Q: What does AM05 give for a La dopant on a Sr site (LaSr) in cubic strontium titanate (Pm$\bar{3}$m, no. 221) (site fraction 1/8) (remark: doubtful: it includes the strain energy of another functional's geometry)?
A: The ΔE$_{sub}$ is -0.96 eV.

Q: What does MACE-MPA-0 (machine-learned potential) give for Pd substituting for Cu (16-fold site) in LuCu5 (F-43m) (1 in 20)?
A: The ΔE$_{sub}$ is -1.10 eV.

Q: What does GGA-PBEsol give for a Sr dopant on a Ba site (SrBa) in barium hexaboride (Pm$\bar{3}$m, no. 221) (site fraction 1/4)?
A: The ΔE$_{sub}$ is -0.07 eV.

Task: estimate the DFT-LDA result for a Si dopant on a P site (SiP) (next to 1 B) in Al$_3$B$_2$P$_2$As$_3$ (R3m, no. 160) (site fraction 1/6) (remark: doubtful: it includes the strain energy of another functional's geometry).
Answer: ΔE$_{sub}$ 2.16 eV

Task: estimate the TPSS result for a Mg dopant on a Ti site (MgTi) in ScTiN$_2$ (Pmmn, no. 59) (site fraction 1/8) (remark: doubtful: it includes the strain energy of another functional's geometry).
Answer: ΔE$_{sub}$ 1.53 eV

Task: estimate the PBE+D3 result for a Pb dopant on a Li site (PbLi) in antifluorite lithium oxide (site fraction 1/16) (remark: doubtful: it includes the strain energy of another functional's geometry).
Answer: ΔE$_{sub}$ 7.35 eV

Q: What does GGA-PBE give for a Pb dopant on an In site (PbIn) (site 1 of 2) in ordered InAl$_{0.5}$Ga$_{0.5}$S$_3$ (R3, no. 146) (site fraction 1/6) (remark: doubtful: it includes the strain energy of another functional's geometry)?
A: The ΔE$_{sub}$ is 1.15 eV.

Q: What does MACE-MPA-0 (machine-learned potential) give for As substituting for Sn in SnSi3 (P-4m2) (1 in 8)?
A: The ΔE$_{sub}$ is -0.19 eV.

Q: What does MACE-MPA-0+D3(BJ) (machine-learned potential) give for a Re dopant on a Mo site (ReMo) (site 1 of 3) in ordered MoS$_{1.5}$Se$_{0.5}$ (P$\bar{6}$m2, no. 187) (site fraction 1/12)?
A: The ΔE$_{sub}$ is 1.33 eV.

Q: What does MACE-MPA-0 (machine-learned potential) give for a P dopant on a Se site (PSe) in ordered MgS$_{0.25}$Se$_{0.25}$Te$_{0.5}$ (Pm, no. 6) (site fraction 1/4)?
A: The ΔE$_{sub}$ is 1.69 eV.

Q: What does PET-MAD-S 1.6 (machine-learned potential) give for a Ba dopant on a K site (BaK) in K$_3$B$_2$Nb$_3$O$_{12}$ (P31m, no. 157) (site fraction 1/6)?
A: The ΔE$_{sub}$ is -2.41 eV.

Task: estimate the optB88-vdW result for a Cl dopant on a Se site (ClSe) in ordered W$_{0.5}$Mo$_{0.5}$Se$_{0.5}$Te$_{1.5}$ (P3m1, no. 156) (site fraction 1/4) (remark: doubtful: it includes the strain energy of another functional's geometry).
Answer: ΔE$_{sub}$ 0.40 eV